The (101) facet of cobalt distannide (CoSn2) (I4/mcm) (4.1 Å film) was studied in vdW-DF-C09, where its magnetic moment equals 0.17 μB per atom.
Within DFT-r2SCAN, a (10-10)-oriented slab of SnMn3 (about 9 Å thick) is found to have a magnetic moment of 2.27 μB per atom.
Within DFT-r2SCAN, In4RhSc5 (P4/mmm) (remark: doubtful) is found to have a magnetic moment of 0.14 μB per atom.
a CoIr2Ti4(10-11) slab (R-3m) (10.9 Å film) was studied in DFT-r2SCAN (remark: doubtful), where its magnetic moment equals 0.09 μB per atom.
Within DFT (LDA), an ultrathin sheet of SnVZrSe6 (Cm) (2 layers) is found to have a magnetic moment of 0.11 μB per atom.
an inverse Heusler CoMn2Sb(110) slab (4.2 Å film) was studied in DFT-HSE06, where its magnetic moment equals 2.48 μB per atom.
Within DFT-r2SCAN, a Mn2PuSi2(100) slab (I4/mmm) (7.6 Å film) is found to have a magnetic moment of 1.97 μB per atom.
a TiMn2S4(010) slab (C2/m) (8.2 Å film) was studied in DFT-HSE06 (remark: doubtful: the result may owe much to the strain of another method's geometry), where its magnetic moment equals 1.37 μB per atom.
The (001) surface of PuSb (Fm-3m) (6.2 Å film) was studied in DFT-r2SCAN, where its magnetic moment equals 2.50 μB per atom.
MnCo4In3 (C2/m) was studied in DFT-HSE06, where its magnetic moment equals 1.29 μB per atom.
Within SCAN+rVV10, a (11-20)-oriented slab of Ni2Pt7 (about 7 Å thick ({211} on the underlying cubic axes)) is found to have a magnetic moment of 0.45 μB per atom.
Within mBEEF, Zn2EuSiGe (Cmcm) is found to have a magnetic moment of 1.40 μB per atom.
Within DFT-PBEsol, Co2Pt2Cu5 (Imm2) is found to have a magnetic moment of 0.44 μB per atom.
IrCs4O4 (C2/m) was studied in DFT-PBEsol, where its magnetic moment equals 0.33 μB per atom.
Within r2SCAN+rVV10, Ni2Y2Se (R-3m) is found to have a magnetic moment of 0.11 μB per atom.
VNbO4 (C2/m) was studied in DFT-PBEsol, where its magnetic moment equals 0.33 μB per atom.
Within DFT-PBEsol, a Cu6NiCo(11-20) slab (R3m) (5.0 Å film) is found to have a magnetic moment of 0.31 μB per atom.
Within mBEEF, a RuCrNb2(110) slab (P4/mmm) (6.6 Å film) is found to have a magnetic moment of 0.41 μB per atom.
an AuFeSb4(010) slab (P2_1/c) (12.8 Å film) was studied in DFT-PBEsol, where its magnetic moment equals 0.09 μB per atom.
The (100) surface of EuFCl (P4/nmm) (10.1 Å film) was studied in DFT-HSE06, where its magnetic moment equals 2.33 μB per atom.
The (100) surface of EuC2 (I4/mmm) (5.7 Å film) was studied in r2SCAN+SOC, where its magnetic moment equals 2.27 μB per atom.
MnZrGe (Pnma) was studied in DFT-PBEsol, where its magnetic moment equals 0.56 μB per atom.
A sheet of orthorhombic CuGeO3 (Pmma) (1 layer) was studied in rVV10+SOC (remark: not the ground state; doubtful: the run may have ended in a false, metastable or unconverged electronic or spin state), where its magnetic moment equals 0.00 μB per atom.
an InMnCsCl6(11-20) slab (P312) (6.5 Å film) was studied in optB88-vdW, where its magnetic moment equals 0.56 μB per atom.
Within HSEsol, NiPdFe2 (I4/mmm) is found to have a magnetic moment of 1.83 μB per atom.
A (101)-oriented slab of Co2BaN2 (about 8 Å thick (on the ordered crystal's own axes), with Fe for the outermost Co) was studied in WC, where its magnetic moment equals 0.13 μB per atom.
Within DFT-PBEsol, BaMn2PAs (I4mm) is found to have a magnetic moment of 0.59 μB per atom.
Within DFT-r2SCAN, Nb2FeB2 (P4/mbm) is found to have a magnetic moment of 0.42 μB per atom.
an Al2EuGe2(11-20) slab (P-3m1) (8.4 Å film) was studied in DFT-r2SCAN, where its magnetic moment equals 1.40 μB per atom.
AlMn2Ti (Fm-3m) was studied in DFT-PBEsol, where its magnetic moment equals 0.73 μB per atom.
Within DFT-HSE06, Ga2Co4Mn2C (I4/mmm) is found to have a magnetic moment of 1.11 μB per atom.
V3Ti5O16 (P1) was studied in WC, where its magnetic moment equals 0.12 μB per atom.